Calculations on Fe4PtCo3 in C2/m, monoclinic with PBEsol yield a mean distance from the Co site to its 12 nearest neighbours of 2.521 Å.